Calculations on K2TlTaSe4 (potassium thallium tantalum selenide) [I-42m] with MACE-MPA-0 (machine-learned potential) yield an elastic modulus C11 of 32.38 GPa, an elastic modulus C12 of 7.91 GPa, an elastic modulus C13 of 6.60 GPa, an elastic modulus C33 of 33.89 GPa and an elastic modulus C44 of -3.52 GPa.

Calculations on intermetallic ZrAl2 [P6/mmm] with hybrid DFT (HSE06) yield a near-Fermi-level density of states (DOS, window half-width ≈ 0.4 eV) of 0.346 states/eV per atom.

Calculations on ordered Mg0.75Cd0.25Te [P-43m] (pressurized to 2 GPa) with DFT (r2SCAN) (remark: without LO-TO splitting) yield a highest Γ-point phonon frequency of 286 cm-1.

Calculations on Li5HF4 [R-3m] (+3% biaxial strain in the (0001) plane) with r²SCAN+rVV10 yield a computed band-gap energy of 5.88 eV.